Al, slab model of the (111) surface, around 12 angstroms thick, outermost aluminum swapped out for titanium / DFT-PBE / work function 4.39 eV
Nb<sub>3</sub>Ta [Fm-3m], substitutional vanadium on the tantalum site, 1-in-8 replacement / SCAN (remark: doubtful) / density of states within about 0.4 eV of the Fermi level 1.343 states/eV per atom